Simulation summary

When the point defect O_{N} in AlN (aluminum nitride) (substitution level 1/18) is calculated with GGA-PBE (remark: doubtful), the net spin magnetic moment per cell is 0.481 μ_B and the maximum atom-resolved spin moment is 0.025 μ_B.
When MoSeTe in P-3m1 is calculated with HSE06@PBE, the computed band gap Eg is 0.9 eV.